We ran r2SCAN+rVV10 on the reaction SiMe3(OMe) → SiMe3* + OMe* (SiMe3(OMe) = methoxytrimethylsilane) on clean Mo(110) surface (1.12 nm² surface unit cell) (remark: not checked against measurements) and found that its E(adsorbed products) − E(separated reactants), with the surface annealed is -2.18 eV.

We ran ωB97M-V//r2SCAN+rVV10 on the reaction [C2H2N3]* + MoO2Cl2 → Cl* + [C2H2N3]MoO2Cl at a full inhibitor layer of 1,2,4-triazole (bound by triazole + OH* → C2H2N3* + H2O; 3.4 per nm²) on amorphous SiO$_{2}$ with 4.1×10¹⁴ OH/cm² (1.45 nm² surface unit cell) (remark: not checked against measurements; one patch of a glass that a learned potential made; the slab has a lower form) and found that its reaction energy to the adsorbed products, relative to the separated reactants is -0.32 eV and its energy of the separated products relative to the separated reactants is 0.49 eV.

We ran HSE06-D3(BJ)//r2SCAN+rVV10 on the reaction O-H* + MoO2Br2 → O-MoOBr2(OH)* on (0001) surface of β-Si$_{3}$N$_{4}$ with 6.0 OH and 6.0 NH groups per square nanometre (1.50 nm² surface unit cell) (remark: not checked against measurements; the slab has a lower form) and found that its reaction energy to the adsorbed products, relative to the separated reactants is -0.65 eV.

When splitting of chemisorbed SiBr$_{2}$CH$_{3}$ into adsorbed SiBrCH$_{3}$ and a bromine adatom on Si-terminated MoSi$_{2}$(112) with the tetragonal structure is calculated with rev-vdW-DF2 (remark: not checked against measurements), the ΔE$_{rxn}$ (species adsorbed separately) is -0.36 eV.